Calculated properties

| Formula | Space group | Theory | Result |
|---|---|---|---|
| Sr$_2$IrGa$_2$ | C2/m | MACE-MPA-0 (machine-learned potential) | B$_0$ 38 GPa |
| Ni$_4$Cd$_3$Al | I4/mmm | WC | DOS within ~0.2 eV of E$_F$ 0.593 states/eV per atom |
| PbHgSe$_2$ | C2/m | PBEsol | calculated electronic band gap 0.00 eV |
| Au2AsPS8 | P-4 | TM | direction-averaged hole mass m$_h$ (harmonic mean) 1.025 mₑ |